{"formula": "Si₂W", "sg": "I4/mmm, no. 139", "case": "Mo in solid solution, chemical potentials bounded by the elemental phases or spontaneous vacancy formation, competing compounds not considered", "xc": "r2SCAN", "remark": "this method missed its lab check; may not be converged with the cell's size; this route is in doubt", "equilibrium activation energy Q for diffusion via W vacancies in the W-rich limit, measured from its lowest-energy site [eV]": 10.42, "equilibrium activation energy Q for diffusion via W vacancies in the Si-rich limit, measured from its lowest-energy site [eV]": 9.49}
{"formula": "CW", "sg": "P6̄m2, no. 187", "case": "Cu in solid solution, chemical potentials bounded by the elemental phases or spontaneous vacancy formation, competing compounds not considered", "xc": "optB86b-vdW on r²SCAN geometries", "remark": "the same calculation in r2SCAN missed its lab check", "equilibrium activation energy Q for diffusion via W vacancies in the W-rich limit, measured from its lowest-energy site [eV]": 9.23, "equilibrium activation energy Q for diffusion via C vacancies in the W-rich limit, measured from its lowest-energy site [eV]": 5.62, "equilibrium activation energy Q for diffusion via W vacancies in the C-rich limit, measured from its lowest-energy site [eV]": 8.74, "equilibrium activation energy Q for diffusion via C vacancies in the C-rich limit, measured from its lowest-energy site [eV]": 7.09}
{"formula": "CW₂", "sg": "P3̄1m, no. 162", "case": "Ti in solid solution, chemical potentials bounded by the elemental phases or spontaneous vacancy formation, competing compounds not considered", "xc": "RPBE on r²SCAN geometries", "remark": "the same calculation in r2SCAN missed its lab check", "equilibrium activation energy Q for diffusion via W vacancies in the W-rich limit, measured from its lowest-energy site [eV]": 4.37, "equilibrium activation energy Q for diffusion via W vacancies in the C-rich limit, measured from its lowest-energy site [eV]": 4.32}